DFT results

When the In2O3(110) (bixbyite structure)–Pt(111) interface is calculated with r²SCAN+rVV10 (remark: this method failed a lab check: a work of adhesion's change between two substrates), the work of separation is 1.75 J m-2 and the adhesion work (no more than twice the surface energy of the metal) is 1.75 J m-2. We ran r²SCAN+rVV10 on cubic K2O(110)/tetragonal BaTiO3(110), lattice match 3 and found that its work of separation is 0.760 J m-2, its minimum interfacial distance is 2.40 angstrom and its interfacial dipole energy is -1.15 eV. When monoclinic HfTe3(001)/fcc Rh(111) is calculated with r²SCAN+rVV10, the work of separation is 1.79 J m-2, the minimum interfacial distance is 2.57 angstrom and the contact potential difference Φ(HfTe3) − Φ(Rh) is -0.188 eV. We ran r²SCAN+rVV10 on hexagonal Zr5Al3C(10-11)/cubic TiRu(110) and found that its work of separation is 3.67 J m-2, its minimum interfacial distance is 2.06 angstrom and its contact potential difference Φ(Zr5Al3C) − Φ(TiRu) is -1.15 eV. When tetragonal CdAs2(100)/cubic InP(111)B is calculated with r²SCAN+rVV10, the work of separation is 1.05 J m-2, the minimum interfacial distance is 2.35 angstrom and the interfacial dipole energy is -0.423 eV. When cubic Li2Se(110)/rhombohedral Ba2BiSbO6(11-20) is calculated with r²SCAN+rVV10, the work of separation is 0.769 J m-2, the minimum interfacial distance is 1.86 angstrom and the interfacial dipole energy is 0.636 eV. We ran r²SCAN+rVV10 on I4/mcm Nb5Si3(100) on Fm-3m HfN(100) and found that its work of separation is 2.74 J m-2, its minimum interfacial distance is 2.25 angstrom and its contact potential difference Φ(Nb5Si3) − Φ(HfN) is 1.77 eV. When monoclinic Pt3Si(11-1)/tetragonal TiAl(101) is calculated with r²SCAN+rVV10, the work of separation is 4.58 J m-2, the minimum interfacial distance is 2.41 angstrom and the contact potential difference Φ(Pt3Si) − Φ(TiAl) is 0.912 eV. We ran r²SCAN+rVV10 on Fm-3m HfN(100) on P-3m1 HfSe2(0001) (remark: this method failed a lab check: work of separation) and found that its work of separation is 1.53 J m-2. We ran r²SCAN+rVV10 on orthorhombic Pb3O4(100)/monoclinic MgMoO4(010) and found that its work of separation is 0.433 J m-2, its minimum interfacial distance is 2.08 angstrom and its interfacial dipole energy is -0.205 eV. When cubic BaS(100)/rhombohedral Ba2PCl(10-14) is calculated with r²SCAN+rVV10, the work of separation is 0.903 J m-2, the minimum interfacial distance is 3.15 angstrom and the interfacial dipole energy is 0.0520 eV. When fcc Ag(111)/orthorhombic CsS(011) is calculated with r²SCAN+rVV10 (remark: this method failed a lab check: work of separation), the work of separation is 0.400 J m-2. We ran r²SCAN+rVV10 on Fm-3m Pt(110) on Pmmn RuB2(110) and found that its work of separation is 4.33 J m-2, its minimum interfacial distance is 2.10 angstrom and its contact potential difference Φ(Pt) − Φ(RuB2) is 0.0119 eV. We ran r²SCAN+rVV10 on hexagonal Pd2Ge(10-11)/cubic Na2S(110) (remark: this method failed a lab check: work of separation) and found that its work of separation is 1.01 J m-2. When cubic Ir(111)/hexagonal Sc2O2S(0001) is calculated with r²SCAN+rVV10 (remark: this method failed a lab check: work of separation), the work of separation is 1.11 J m-2. We ran r²SCAN+rVV10 on hexagonal MoS2(0001)/hexagonal MoTe2(0001) and found that its work of separation is 0.326 J m-2, its minimum interfacial distance is 3.64 angstrom and its interfacial dipole energy is 0.103 eV.